DFT results

Within r²SCAN, Co3NiNb2 (#166) is found to have a DOS within ~0.2 eV of EF of 1.333 states/eV per atom. Within SCAN, Zn4PbTe5 (#139) is found to have a DOS within ~0.2 eV of EF of 0.363 states/eV per atom. Ti3VN4 (Cmmm) (-1.5% biaxial strain in the (001) plane) was studied in LDA, where its DOS within ~0.2 eV of EF equals 0.472 states/eV per atom. Cu2EuSi2 (#139) (P = 16 GPa) was studied in PBEsol+SOC, where its DOS within ~0.2 eV of EF equals 1.143 states/eV per atom, its highest spin magnetic moment among all atomic sites equals 6.292 μ_B and its highest atom-resolved orbital moment mL in absolute value equals 0.559 μ_B. GaZn3Y4 (#166) (P = 2 GPa) was studied in r²SCAN, where its DOS within ~0.2 eV of EF equals 0.774 states/eV per atom. Within r2SCAN+rVV10, 3R-TaS2 (biaxially strained by -0.5% in the (0001) plane) is found to have a DOS within ~0.2 eV of EF of 0.733 states/eV per atom and a mean carrier speed at the Fermi energy of 2.750 10⁵ m/s. Within GGA-PBEsol, NbPt3 (Pmmn) (+1% biaxial strain in the (001) plane, other dimensions held) is found to have a DOS within ~0.2 eV of EF of 0.608 states/eV per atom, an energy relative to the unstrained structure of 5.822 meV atom⁻¹ and an average in-plane stress (σxx + σyy)/2 (tensile > 0) of 6.124 GPa. Ga4Co2Sc (#166) (in the unit cell of ScIr2Ga4) was studied in HSE12s, where its DOS within ~0.2 eV of EF equals 0.462 states/eV per atom. Nb2Se (#129) (biaxially strained by -2% in the (001) plane) was studied in rev-vdW-DF2, where its DOS within ~0.2 eV of EF equals 0.750 states/eV per atom. Within TM, Pt5Zn3 (Cmmm) (+2% uniaxial strain along [001], other dimensions held) is found to have a DOS within ~0.2 eV of EF of 0.534 states/eV per atom. Ti3In (P4/mmm) was studied in HISS, where its DOS within ~0.2 eV of EF equals 0.566 states/eV per atom. AlCr5 (#12) was studied in SCAN, where its DOS within ~0.2 eV of EF equals 0.614 states/eV per atom. Within AM05, Ag4TeSe5 (#87) is found to have a DOS within ~0.2 eV of EF of 0.503 states/eV per atom. BaPtGe2 (R-3m) (on the lattice of BaNiGe2) was studied in TM, where its DOS within ~0.2 eV of EF equals 0.398 states/eV per atom and its mean carrier speed at the Fermi energy equals 6.453 10⁵ m/s. Within r²SCAN, HgCrF6 (R-3) is found to have a DOS within ~0.2 eV of EF of 0.610 states/eV per atom, a spin polarization around the Fermi energy of 100 % and a highest spin magnetic moment among all atomic sites of 2.049 μ_B. SnScO (#129) was studied in HSE, where its DOS within ~0.2 eV of EF equals 0.199 states/eV per atom. Within r2SCAN+rVV10, MoOBr2 (C2/m) (+3.6% biaxial strain in the (100) plane, other dimensions held) is found to have a DOS within ~0.2 eV of EF of 0.427 states/eV per atom, an energy relative to the unstrained structure of 45.10 meV atom⁻¹ and an average in-plane stress (σxx + σyy)/2 (tensile > 0) of 8.561 GPa. Within GGA-PBEsol, HfCuF6 (#148) is found to have a DOS within ~0.2 eV of EF of 0.531 states/eV per atom, a spin polarization around the Fermi energy of -100 % and a highest spin magnetic moment among all atomic sites of 0.791 μ_B. Within r²SCAN, Pb3Al2La2Ge (#156) (-1.6% uniaxial deformation along [11-20]) is found to have a DOS within ~0.2 eV of EF of 0.499 states/eV per atom. Within HSE, Pd2Co3Pt2Ni (I-4m2) (-0.75% biaxial strain in the (100) plane) (remark: doubtful: the cells may differ in a second way, such as a distortion that only some of them made, so their differences needn't come from the stated change) is found to have a DOS within ~0.2 eV of EF of 0.310 states/eV per atom. rhombohedral Bi was studied in PBEsol+D3(BJ) (remark: doubtful: the k-mesh, or the interpolation on it, may be too coarse), where its DOS within ~0.2 eV of EF equals 0.110 states/eV per atom. Within PBEsol+D3, La2BiAs (P4/mmm) is found to have a DOS within ~0.2 eV of EF of 0.120 states/eV per atom. Within r²SCAN, Ta4C5 (I4/m) is found to have a DOS within ~0.2 eV of EF of 0.339 states/eV per atom. Within HSE, Ca2Ir4InGe3 (P-4m2) (-3.6% uniaxial strain along [001], other dimensions held) (remark: doubtful) is found to have a DOS within ~0.2 eV of EF of 0.325 states/eV per atom.